vdW bilayer of GaSe with zero twist angle and AbbA BccB stacking, registry given bottom first, anions in caps; optB86b-vdW (remark: not checked against measurements); electrostatic potential step (vacuum above minus below): -24.3 mV; interlayer shear mode of rigid layers: 13.5 cm-1; interlayer breathing mode of rigid layers: 25.0 cm-1; mean electrostatic potential at the upper layer's atoms minus the lower's: -24.7 mV
MoSe₂ (bottom)/H-WSTe (top) bilayer with AbA BaB stacking and S-W-Te planes in ascending order, anion positions in capital letters, lowest plane first, strained to remove the lattice mismatch; optB86b-vdW (remark: not checked against measurements); electrostatic potential step (vacuum above minus below): 1384.8 mV; interlayer shear mode of rigid layers: 15.4 cm-1; interlayer breathing mode of rigid layers: 29.0 cm-1